## amorphous indium gallium zinc oxide with an atomic ratio of In:Ga:Zn = 3:1:1, O atom (bonded to 2 In, 1 Ga and 1 Zn at 1.89 to 2.39 Å), undefected host, quenched structure no. 5
r²SCAN results
remark: such values missed their lab check; a learned potential made the glass
C_Q(¹⁷O): 4.40 MHz
quadrupole asymmetry parameter η: 0.28

## the aqueous cleavage of the Sc-O bond of Sc(OH)2(H2O)-OSc(OH)2(H2O) (a cluster model of Sc2O3) by HF, 3 further explicit waters, etchant at 1 mol/L, a path on which the metal first binds the new group
PBE0-D3(BJ)/SMD//B3LYP-D4 results
remark: this method missed its lab check; the change with temperature is unreliable; the metal has fewer neighbors than in many solids, so may react far more easily than its film; the metal may hold too few waters; ωB97M-V's barriers on metals are below measured ones; forms with a further bridge, which can be much lower, were left out
common logarithm of the transition-state theory (TST) rate per bond per second in 1 molar etchant at 80 °C: 7.8

## AlH2Br* → AlH2* + Br* on W(110)
r²SCAN+rVV10//rev-vdW-DF2 results
remark: this method puts whole depositions too far uphill
reaction energy at infinite separation of the adsorbed species: -0.19 eV

## ScN [Fm-3m], cleavage on the (100) plane, cut between atomic planes 2.25 Å apart, with Sc and N outermost on both sides
r²SCAN results
remark: on a k-mesh that may miss the band edges
calculated band-gap energy at an unrelaxed cleavage opening of 1.4 Å: 0.33 eV
calculated band-gap energy at an unrelaxed cleavage opening of 1.9 Å: 0.33 eV
calculated band-gap energy at an unrelaxed cleavage opening of 2.6 Å: 0.33 eV
calculated band-gap energy at an unrelaxed cleavage opening of 3.6 Å: 0.33 eV

## interstitial O near the interface of amorphous SiO2 on amorphous InGaZnO4 (model 2), 5.2 Å deep in the amorphous InGaZnO4 measured from interface #2, number of bonds: 1 to O for charge +2 e, 1 to Si and 2 to Zn for charge -2 e
HSE06 results
remark: one site in one model; the defect moves or rebonds away from this site; its depth differs with its charge; this method missed its lab check
0/-2 trap level above the valence band edge of amorphous SiO2: 2.34 eV
conduction band minimum of amorphous SiO2 minus the (0/-2) charge transition level: 5.14 eV

## quartz (silica) [P3_221], pair made of interstitial Na and C incorporated on the O sublattice, charge 0, spin 1/2, about C1 symmetry, nucleus: O with 2 Si at 1.61 to 1.62 Å, 2.8 Å from the atom with the most spin
PBEsol on HSE06 geometries results
isotropic ¹⁷O hyperfine constant A_iso: -8.96 MHz
¹⁷O dipolar hyperfine coupling T (A∥ = a_iso + 2T): -4.72 MHz
¹⁷O nuclear quadrupole coupling e²Qq/h: -4.90 MHz
Voronoi spin population of the atom: 0.029 electrons

## the gas-phase dissociation TiEt4 → TiEt3 + C2H5
B2GP-PLYP-D3(BJ)//ωB97X-D3(BJ) results
remark: not checked against measurements
energy required to break the bond at T = 0 K: 2.69 eV

## zinc-blende ZnS [F-43m], P on S's site, net spin 1 μB at charge +2 and 0 μB at charge +1
HISS results
remark: one charge is never the lowest (negative U); the carrier changes its orbital on the way; such barriers missed their lab check, and real ones can be far lower
classical barrier for hole capture at charge state +1 (configuration-coordinate diagram): 0.06 eV
hole capture barrier from Marcus theory (initial charge state +1): 0.07 eV